[HISS+SOC] Fe1 Mo1 V2(110) surface [Fm-3m, No. 225], 8.3 Å thick layer (remark: doubtful: it includes the strain energy of another functional's geometry): surface energy = 3.5 J/m2